Simulation summary

A Mn<sub>Cd</sub> center in greenockite (CdS) was studied in DD-RSH-CAM, where its r<sub>min</sub>(Mn–S), charge state q = 0 equals 2.47 Å and its displacement of Mn from the lattice site in charge state 0 equals 0.01 Å.